Simulation summary

| Formula | Space group | Case | Theory | Result |
|---|---|---|---|---|
| SnGeTe2 | R3m | temperature: 600, bands: hse06, carriers: electrons, doping: 19 | AMSET without the carriers' screening of phonons (r2SCAN's bands fitted to HSE06's, with spin-orbit coupling) | relative contribution of polar optical phonons to electron scattering in the pure crystal at 600 K 73 %; Fröhlich scattering rate for electrons in the pristine material at 600 K 39.2 per ps; σ (AMSET, ne = 10¹⁹ cm⁻³, T = 600 K) 231 S/cm; thermoelectric power from AMSET for 10¹⁹ electrons/cm³ at 600 K -306 uV/K |
| tetragonal ordered Hg0.5Zn0.5As2 | P41 | temperature: 600, bands: hse06, carriers: electrons, doping: 19 | AMSET without the carriers' screening of phonons (r2SCAN's bands fitted to HSE06's, with spin-orbit coupling) | relative contribution of polar optical phonons to electron scattering in the pure crystal at 600 K 93 %; Fröhlich scattering rate for electrons in the pristine material at 600 K 20.8 per ps; thermoelectric power from AMSET for 10¹⁹ electrons/cm³ at 600 K -188 uV/K |
| monoclinic ZnCdSb3As | P21/c | - | AMSET without the carriers' screening of phonons (r2SCAN's bands fitted to HSE06's, with spin-orbit coupling) | relative contribution of polar optical phonons to electron scattering in the pure crystal at 600 K 93 %; ratio of the maximum n-type power factor along the best axis to the worst-axis power factor at the same carrier concentration (AMSET, 600 K) 26.9; (S²σ)_max along the best-performing axis (n-type, T = 600 K, AMSET) 62.9 μW/(cm K²); σ (AMSET, ne = 10¹⁹ cm⁻³, T = 600 K) 271 S/cm; AMSET carrier mobility at an n-type doping level of 10¹⁹ cm⁻³ and T = 600 K 169 cm²/Vs |
| Cu2HgSiTe4 | I-4 | temperature: 600, bands: hse06, carriers: electrons, doping: 19 | AMSET (r2SCAN's bands fitted to HSE06's, with spin-orbit coupling) | relative contribution of polar optical phonons to electron scattering in the pure crystal at 600 K 87 %; Fröhlich scattering rate for electrons in the pristine material at 600 K 44.1 per ps; thermoelectric power from AMSET for 10¹⁹ electrons/cm³ at 600 K -265 uV/K |
| tetragonal BeAg2GeTe4 | I-4 | temperature: 600, bands: hse06, carriers: electrons, doping: 19 | AMSET without the carriers' screening of phonons (r2SCAN's bands fitted to HSE06's, with spin-orbit coupling) | relative contribution of polar optical phonons to electron scattering in the pure crystal at 600 K 83 %; Fröhlich scattering rate for electrons in the pristine material at 600 K 34.3 per ps; thermoelectric power from AMSET for 10¹⁹ electrons/cm³ at 600 K -301 uV/K |
| stannite-type CdCu2SiTe4 | - | temperature: 600, bands: hse06, carriers: electrons, doping: 19 | AMSET without the carriers' screening of phonons (r2SCAN's bands fitted to HSE06's, with spin-orbit coupling) | relative contribution of polar optical phonons to electron scattering in the pure crystal at 600 K 83 %; Fröhlich scattering rate for electrons in the pristine material at 600 K 32.3 per ps; σ (AMSET, ne = 10¹⁹ cm⁻³, T = 600 K) 209 S/cm; thermoelectric power from AMSET for 10¹⁹ electrons/cm³ at 600 K -282 uV/K |
| NaAlSb4 | Pnma | temperature: 600, bands: hse06, carriers: electrons, doping: 19 | AMSET without the carriers' screening of phonons (r2SCAN's bands fitted to HSE06's, with spin-orbit coupling) | relative contribution of polar optical phonons to electron scattering in the pure crystal at 600 K 85 %; Fröhlich scattering rate for electrons in the pristine material at 600 K 62.4 per ps; σ (AMSET, ne = 10¹⁹ cm⁻³, T = 600 K) 79 S/cm; thermoelectric power from AMSET for 10¹⁹ electrons/cm³ at 600 K -353 uV/K |
| kesterite ZnAg2GeS4 | - | - | AMSET without the carriers' screening of phonons (r2SCAN's bands fitted to HSE06's, with spin-orbit coupling) | relative contribution of polar optical phonons to electron scattering in the pure crystal at 600 K 92 %; ratio of the maximum n-type power factor along the best axis to the worst-axis power factor at the same carrier concentration (AMSET, 600 K) 1.0; (S²σ)_max along the best-performing axis (n-type, T = 600 K, AMSET) 4.4 μW/(cm K²); σ (AMSET, ne = 10¹⁹ cm⁻³, T = 600 K) 109 S/cm; AMSET carrier mobility at an n-type doping level of 10¹⁹ cm⁻³ and T = 600 K 68 cm²/Vs |
| trigonal Zn2MgN2 | P-3m1 | - | AMSET without the carriers' screening of phonons (r2SCAN's bands fitted to HSE06's, with spin-orbit coupling) | relative contribution of polar optical phonons to electron scattering in the pure crystal at 600 K 99 %; ratio of the maximum n-type power factor along the best axis to the worst-axis power factor at the same carrier concentration (AMSET, 600 K) 1.4; (S²σ)_max along the best-performing axis (n-type, T = 600 K, AMSET) 3.4 μW/(cm K²); σ (AMSET, ne = 10¹⁹ cm⁻³, T = 600 K) 136 S/cm; AMSET carrier mobility at an n-type doping level of 10¹⁹ cm⁻³ and T = 600 K 85 cm²/Vs |
| monoclinic GaMgAgSe3 | Cm | - | AMSET without the carriers' screening of phonons (r2SCAN's bands fitted to HSE06's, with spin-orbit coupling) | relative contribution of polar optical phonons to electron scattering in the pure crystal at 600 K 94 %; ratio of the maximum n-type power factor along the best axis to the worst-axis power factor at the same carrier concentration (AMSET, 600 K) 2.0; (S²σ)_max along the best-performing axis (n-type, T = 600 K, AMSET) 6.0 μW/(cm K²); σ (AMSET, ne = 10¹⁹ cm⁻³, T = 600 K) 140 S/cm; AMSET carrier mobility at an n-type doping level of 10¹⁹ cm⁻³ and T = 600 K 88 cm²/Vs |
| monoclinic AuAsTe | C2/c | temperature: 600, bands: hse06, carriers: electrons, doping: 19 | AMSET without the carriers' screening of phonons (r2SCAN's bands fitted to HSE06's, with spin-orbit coupling) | relative contribution of polar optical phonons to electron scattering in the pure crystal at 600 K 72 %; Fröhlich scattering rate for electrons in the pristine material at 600 K 5.6 per ps; σ (AMSET, ne = 10¹⁹ cm⁻³, T = 600 K) 975 S/cm; thermoelectric power from AMSET for 10¹⁹ electrons/cm³ at 600 K -319 uV/K |
| Cd4BeSe5 | I-4 | - | AMSET without the carriers' screening of phonons (r2SCAN's bands fitted to HSE06's, with spin-orbit coupling) | relative contribution of polar optical phonons to electron scattering in the pure crystal at 600 K 97 %; ratio of the maximum n-type power factor along the best axis to the worst-axis power factor at the same carrier concentration (AMSET, 600 K) 1.0; (S²σ)_max along the best-performing axis (n-type, T = 600 K, AMSET) 3.9 μW/(cm K²); σ (AMSET, ne = 10¹⁹ cm⁻³, T = 600 K) 152 S/cm; AMSET carrier mobility at an n-type doping level of 10¹⁹ cm⁻³ and T = 600 K 95 cm²/Vs |